Computed values

crystal, space group, case, theory, remark, result, measured
η-AuSn4, Ccce, -, GGA-PBEsol, -, ΔEf -0.1 eV atom⁻¹, "AuSn4 (η, PtSn4 type, Aea2): formation enthalpy -39.5 kJ/mol"
wurtzite zinc oxide, -, "(10-10) slab, 5.6 Å thick", HSE06@PBE, -, computed band-gap energy 3.0 eV, bulk ZnO (P63mc): band gap 3.2 eV (300 K)
CoNi₄Si₁₀, "Immm, #71", "Zn at the Ni position (site 2 of 2), 1 out of 8", GGA-PBE, -, unit-cell edge length a 3.859 Å; b-axis length 5.494 Å; lattice constant c 19.30 Å; average nearest-neighbor distance at the 8-coordinate dopant site 2.483 Å; atomic volume change ΔΩ/Ω0 3.119 %, -
Ta₂NbSi₆, "C222, #21", "(001) slab, 13.2 Å thick", rev-vdW-DF2, -, work function 4.6 eV, -
CoI2, P-3m1, "sheet, 4 layers", DFT-LDA, -, total magnetic moment per atom 0.3 Bohr magnetons per atom, -
In2GaPAs2, P3m1, -, GGA-PBEsol, doubtful, second-order elastic constant C44 28.47 GPa; νH 0.293; estimated Vickers hardness (empirical correlation) 4.537 GPa; polycrystalline P-wave velocity 4.433 km s⁻¹; polycrystalline transverse sound velocity 2.399 km s⁻¹; θD^el 271.0 K, -
InGa2AlO6, Cm, "neutral Li interstitial, 30-atom cell", GGA-PBE, -, largest displacement of a host atom 0.166 Å, -
GeSi5, I-4m2, "Al substituting for Si (site 2 of 3), 1 in 25", GGA-PBEsol, -, unit-cell edge length a 3.887 Å; lattice constant c 16.39 Å; average nearest-neighbor distance at the 4-coordinate dopant site 2.433 Å; atomic volume change ΔΩ/Ω0 0.894 %, -
WMoS₃Se, "Pm, #6", "nanosheet, 1L nanosheet", PBE+rVV10L, -, computed minimum vertical band gap 1.662 eV, -
In₄AlP₃Sb₂, "Cm, #8", "(010) slab, 8.5 Å thick", GGA-PBEsol, -, average nearest-neighbor distance 2.520 Å; slab thickness d between the centres of the outermost atoms 7.564 Å; minimum distance between any two atoms 2.328 Å, -
MnS (manganese sulfide), "R-3m, #166", -, GGA-PBEsol, -, unit-cell edge length a 3.573 Å; lattice constant c 8.654 Å, -
In3Ga3S3TeSe2, -, sheet, GGA-PBE, doubtful: it includes the strain energy of another functional's geometry, alloy formation energy referenced to the corresponding InGaSSe and InGaSTe sheets -2.949 meV atom⁻¹, -